Simulation summary

## L12 NbRu3 in Pm-3m, aluminum replacing ruthenium, 1 of 24 replaced
r²SCAN+D3(BJ) results
remark: doubtful
substitution energy: -1.08 eV

## trilead tetraoxide (Pb3O4) in P42/mbc, gold replacing lead (3-fold site), 1 of 12 replaced
r2SCAN results
substitution energy: 4.04 eV

## YbBi2O4I in P4/mmm, sulfur replacing oxygen, 1 of 16 replaced
r²SCAN+D3(BJ) results
substitution energy: 3.38 eV

## Zr2Fe2In in P4/mbm, sodium replacing zirconium, 1 of 12 replaced
MS-PBEl results
remark: doubtful: it includes the strain energy of another functional's geometry
substitution energy: 2.81 eV

## In5SnSb3Te in P1, Mg substituting for In (site 5 of 5), 1 in 15
vdW-DF-C09 results
remark: doubtful: it includes the strain energy of another functional's geometry
substitution energy: -0.18 eV

## CoNi2AuN in P2/m, carbon replacing nitrogen, 1 of 6 replaced
PBEsol results
substitution energy: 0.79 eV

## CuGe2As3 in Cc, Si substituting for Ge (site 1 of 2), 1 in 12
HSE06 results
remark: doubtful: the cell isn't fully relaxed
substitution energy: -0.13 eV

## 1T-vanadium(IV) sulfide, carbon replacing sulfur, 1 of 18 replaced
LDA results
remark: doubtful: it includes the strain energy of another functional's geometry
substitution energy: 3.47 eV

## cadmium monoxide (CdO) in I4/mcm, chlorine replacing oxygen, 1 of 16 replaced
HSE06 results
remark: doubtful: it includes the strain energy of another functional's geometry
substitution energy: 1.28 eV

## Mn2PtNi5 in Pbam, gold replacing platinum, 1 of 4 replaced
SOGGA results
remark: doubtful: it includes the strain energy of another functional's geometry
substitution energy: 0.65 eV

## V2Cl3Br3 in P-62m, Mg substituting for V, 1 in 6
BEEF-vdW results
remark: doubtful: it includes the strain energy of another functional's geometry
substitution energy: -0.88 eV

## open-framework elemental silicon (Si24), substitutional chlorine (site 1 of 3), 1 of 60 replaced
LDA results
remark: doubtful: it includes the strain energy of another functional's geometry
substitution energy: 1.59 eV

## Ga2AlPAs2 in C2, lead replacing gallium (next to 3 As and 1 P), 1 of 12 replaced
LDA results
remark: doubtful: it includes the strain energy of another functional's geometry
substitution energy: 1.94 eV

## LaTaO4 in Cmc21, Cd substituting for Ta, 1 in 4
r2SCAN results
substitution energy: 12.23 eV

## Pb4Cd3SeTe6 in P-1, Ga substituting for Cd (site 2 of 2), 1 in 6
PET-OMAD-S (machine-learned potential) results
substitution energy: 0.26 eV

## Bi2Al4O9 in Pbam, Zr substituting for Bi, 1 in 4
HSE06 results
remark: doubtful: it includes the strain energy of another functional's geometry
substitution energy: -3.36 eV

## Zr3Ta4C7 in C2/m, Hf substituting for Zr (site 1 of 2), 1 in 9
vdW-DF3-opt2 results
remark: doubtful: it includes the strain energy of another functional's geometry
substitution energy: -0.14 eV

## MgLaAu4Zn2 in R-3m, manganese replacing magnesium, 1 of 4 replaced
AM05 results
remark: doubtful: it includes the strain energy of another functional's geometry
substitution energy: 1.33 eV

## stannite Cu2CdSnS4 in I-42m, Ca substituting for Cu, 1 in 8
HSE06 results
remark: doubtful: it includes the strain energy of another functional's geometry
substitution energy: -1.47 eV

## Ba2Se3S in P1, phosphorus replacing selenium (site 2 of 3), 1 of 18 replaced
HSE06 results
substitution energy: 1.44 eV

## orthorhombic copper metagermanate, antimony replacing copper, 1 of 8 replaced
rVV10 results
remark: not the ground state
substitution energy: -0.56 eV

## Ti3Ta2NbRu6 in P4mm, zirconium replacing tantalum (site 2 of 2), 1 of 4 replaced
PBEsol results
substitution energy: -0.56 eV

## Zr3Ti3Ge2Si in P31m, bismuth replacing germanium, 1 of 12 replaced
HSE06 results
substitution energy: 1.10 eV

## rhombohedral lanthanum gallium oxide, mercury replacing gallium, 1 of 6 replaced
HSE06 results
remark: doubtful: it includes the strain energy of another functional's geometry
substitution energy: 7.40 eV